rev-vdW-DF2 gives the reaction EtCpH* → (EtCp)* + H* on Ru(10-11) (EtCpH: 1-ethylcyclopentadiene) (remark: this method missed its lab check) an activation barrier from the adsorbed reactant of 0.25 eV and an energy of the transition state relative to the gas-phase reactant of -2.63 eV.
r2SCAN with half a core hole gives an O atom (of a hydroxyl; neighbours Zn at 2.02 Å (which has 4 O), Zn at 2.09 Å (5 O), In at 2.17 Å (6 O); H at 0.996 Å; 1.0 Å from the defect) at interstitial H (charge +1; as a hydroxyl; nearest metals Zn at 2.4 Å, In at 2.6 Å, Zn at 2.6 Å, Ga at 2.7 Å and In at 2.8 Å) in amorphous In-Ga-Zn-O (In:Ga:Zn = 2:1:1) (broadening = 1 eV, energy calibrated to expt. ZnO peak) (remark: not checked against measurements; a learned potential made the glass; includes a lasting rearrangement of the glass) a peak cross-section of the O K-edge absorption (1st of 3 peaks) of 0.87 Mb, a peak cross-section of the O K-edge absorption (2nd of 3 peaks) of 1.47 Mb and a peak cross-section of the O K-edge absorption (3rd of 3 peaks) of 1.03 Mb.